First-principles data

CsHoMnCl6 (P312, No. 149) | r²SCAN+U+rVV10 | size of the Mn NMR quadrupolar coupling C_Q 2.70 MHz | max. NQR freq. (Mn) 0.809 MHz | electric field gradient V_zz at Cl -4.43 ×10²¹ V/m² | η of the EFG at Cl 0.60 | size of the Cl NMR quadrupolar coupling C_Q 8.74 MHz | max. NQR freq. (Cl) 4.63 MHz
TlTmTe2 (R-3m, No. 166) | r²SCAN+rVV10 | average partial charge on thallium by Bader partitioning 0.50 e | average partial charge on thulium by Bader partitioning 1.79 e | average partial charge on tellurium by Bader partitioning -1.14 e
Hg2Cd2ZnSe5 (I-4m2) | r²SCAN+rVV10 | K/G 3.59 | longitudinal speed of sound 3.37 km/s | shear sound velocity 1.52 km/s | average sound speed v_avg 1.72 km/s | characteristic Debye temperature Θ 170 K | minimum lattice contribution to the thermal conductivity 0.39 W/(m K)
Mg2Ir6B (Fm-3m) | r2SCAN | Im ε_inter at ħω = 3 eV 13 | Im ε_inter at ħω = 5 eV 8.6
(H3S)(BF4) (P-1, No. 2) | r²SCAN+rVV10 | effective mass of holes at 19° to the ac-plane normal 4.2 m₀ | hole mass 26° off the a-axis 5.2 m₀ | effective mass of holes at an angle of 17° to [10−1] 5.9 m₀
Ag2(NO3)Br (Pnma, No. 62) | r2SCAN | first-neighbor distance r(N–O) 1.25 Å | first-neighbor distance r(Ag–O) 2.63 Å | first-neighbor distance r(Ag–Br) 2.67 Å
bismuth metaphosphate (BiP3O9) (C2221, No. 20) | r2SCAN | electron occupation of the 2p subshell per oxygen atom 5.0 | centroid of the occupied O 2p PDOS (E_VBM = 0) -2.87 eV
Lu3Os4Si13 (Pm-3n, No. 223) | r2SCAN | C_abs/V of a small sphere in water (400–700 nm) 9.0 μm²/μm³ | C_abs/V of a small sphere in water (700–1350 nm) 4.1 μm²/μm³
Ca2MnIr3Ge4 (P-4m2) | r2SCAN | volume 18.1 Å3/atom
FrAuNpTe3 (Cmcm) | HSE06 | theoretical minimum vertical gap between the valence and conduction bands 1.30 eV
Mg2Pd5Pt (Pbam, No. 55) | r2SCAN | bare plasma frequency ω_pl 4.92 eV | Fermi-surface rms average of v_F 4.05 ×10⁵ m/s | ρ_0 × λ 10.0 ×10⁻¹⁶ Ω m² | minimum plasma frequency 4.62 eV | largest principal plasma frequency 5.08 eV | ρ × λ (best axis) 9.23 ×10⁻¹⁶ Ω m²
ScPtSn (P-62m, No. 189) | r2SCAN | reflectivity (450 nm) 50 % | reflectivity (550 nm) 52 % | reflectivity (633 nm) 48 % | reflectivity (650 nm) 48 %
Zr2CuSi2 (C2/m, No. 12) | r2SCAN | volume 16.3 Å3/atom
MgZn2In (Amm2, No. 38) | r2SCAN | reflectivity (450 nm) 83 % | reflectivity (550 nm) 82 % | reflectivity (633 nm) 79 % | reflectivity (650 nm) 79 %
GdPtAl (Pnma, No. 62) | r2SCAN | mean Bader atomic volume of gadolinium 17.3 Å³ | mean Bader atomic volume of platinum 33.0 Å³ | mean Bader atomic volume of aluminum 9.6 Å³
Th(CO3)2 (C2/c, No. 15) | r2SCAN | n-type DOS effective mass 11 m₀ | conduction band effective density of states N_c at 300 K 9.1e+20 cm^-3 | gap to the next-higher conduction band 0.00 eV | hole mass 3.9 m₀ | hole DOS effective mass 6.2 m₀ | effective density of states at the valence band edge at 300 K 3.9e+20 cm^-3
KPO3 (P21/c) | r2SCAN | energy above the convex hull 0.0 meV/atom | cohesive energy per atom 5.00 eV atom⁻¹ | mass per unit volume 2.47 g/cm³; vs experiment: KPO3 (phase not stated): density = 2.393 g/cm³
Fr2CrF5 (P4/mmm, No. 123) | r²SCAN+U | mean-field ordering temperature 35 K | Curie–Weiss θ -35 K | magnon bandwidth W 5.9 meV | maximum magnon velocity 3.6 km/s
W2TeSe2S (P3m1, No. 156) | r²SCAN+rVV10 shifted to the HSE06 gap | n_o(589 nm) 4.62 | refractive index along the c axis at 589 nm 3.53
Nb2Ni3Si Laves phase | r2SCAN (remark: metallic, and in good metals electrons carry most of the heat) | K/G 1.87 | longitudinal speed of sound 6.76 km/s | shear sound velocity 3.78 km/s | average sound speed v_avg 4.21 km/s | characteristic Debye temperature Θ 534 K | minimum lattice contribution to the thermal conductivity 1.4 W/(m K)
ordered Ta0.5Nb0.5Fe (Fm-3m, No. 225) | r2SCAN | mean Bader atomic volume of tantalum 15.2 Å³ | mean Bader atomic volume of niobium 14.2 Å³ | mean Bader atomic volume of iron 14.3 Å³
Ag2ZnGa3 (C2/m, No. 12) | r2SCAN | electron occupation of the 4p subshell per gallium atom 2.3 | mean energy of the filled gallium 4p states measured from the Fermi level -3.95 eV
BaLaCuTiO6 (Pmma, No. 51) | HSE06 | largest magnitude of the magnetisation integrated over one Cu-centred atomic sphere 1.01 Bohr magnetons
CuSO4·H2O (P-1, No. 2) | r²SCAN+rVV10 shifted to the HSE06 gap | direct absorption onset at α = 1 μm⁻¹ 4.27 eV | theoretical E_onset − E_g 0.03 eV | direct absorption onset at α = 10 μm⁻¹ 4.57 eV | direct absorption coefficient at 589 nm 0.00 per μm | photovoltaic efficiency limit of a 0.5 μm film from direct optical transitions 0.0 %
Mn3VSb2(PO4)6 (R3) | r²SCAN+U | volume 13.0 Å3/atom
Cs2LiNbSe4 (Fddd, No. 70) | r²SCAN+rVV10 | E_form -1.34 eV atom⁻¹
lead manganite (PbMnO3) (P2/c, No. 13) | r²SCAN+U+rVV10 | ρλ figure of merit along the worst transport axis 497 ×10⁻¹⁶ Ω m² | charge-current spin polarization P_j 91 %
Ba3Ti2VO9 (C2/m, No. 12) | r²SCAN+U | 11 component of the elastic stiffness tensor in Voigt notation 303 GPa | 12 component of the elastic stiffness tensor in Voigt notation 83.2 GPa | 13 component of the elastic stiffness tensor in Voigt notation 68.7 GPa | 22 component of the elastic stiffness tensor in Voigt notation 321 GPa | 23 component of the elastic stiffness tensor in Voigt notation 74.0 GPa | 33 component of the elastic stiffness tensor in Voigt notation 325 GPa
V4AuC2Sb (P-6m2, No. 187) | r2SCAN | Curie–Weiss θ 90 K
Ti3TeO8 (P1, No. 1) | r²SCAN+SOC | valence-band spin splitting Δ_v 0.00 meV | conduction-electron spin splitting 20 meV
InBr2 (Pnna) | r²SCAN+rVV10 shifted to the HSE06 gap | refractive index extrapolated to infinite wavelength 2.04 | electronic dielectric constant 4.14 | real refractive index (589 nm) 2.13 | zero-frequency electronic birefringence Δn(0) 0.047 | optical birefringence at 589 nm 0.059 | V-number 13
FeCo3 (Fm-3m, No. 225) | r2SCAN | E_form -0.08 eV atom⁻¹